diamond-cubic Ge (Fd-3m), Te on Ge's site, charge +2 by PBEsol (remark: from a small supercell, whose images affect the defect strongly) -> distance between Te and its 4 nearest Ge neighbours 2.72 angstrom